Calculated properties

Compound	Space group	System	Theory	Remark	Result	lab value
BiScAl2O6	P21/c	-	PBEsol	doubtful	hole effective mass (harmonic mean over directions) 1.059 m₀	-
RuAl3	P-6m2	-	PBEsol	-	electronic DOS in a window of about ±0.2 eV centered on the Fermi energy 0.596 states/eV per atom; ⟨v_F⟩ 5.326 10⁵ m/s	-
Cd3Hg3S5Se	P3m1	-3% (0001) biaxial strain	r²SCAN	-	strain energy E_s 14.03 meV per atom; mean in-plane normal stress in the tension-positive convention -2.755 GPa	-
tetragonal hafnium oxide	-	-	PBEsol	doubtful: it includes the strain energy of another functional's geometry	formation energy -3.62 eV per atom	HfO2 (phase not stated): formation enthalpy -271 kcal/mol, or -3.92 eV/atom (298 K)
Gd2SiWO8	I-4	-	PBEsol	-	average volume per atom 11.9 Å3/atom	-
Ge2Sb2Se5	Cm	-	rev-vdW-DF2	-	average volume per atom 27.2 Å3/atom	-
Ni7Al2Ge2	P-6m2	-	AM05	-	formation energy -0.39 eV per atom	-
TaMoO4	P21/c	-	MACE-MPA-0 (machine-learned potential)	doubtful: it relaxed to a cell whose proportions differ from the given one's by over 8%; without LO-TO splitting	ω_max(Γ) 813 1/cm	-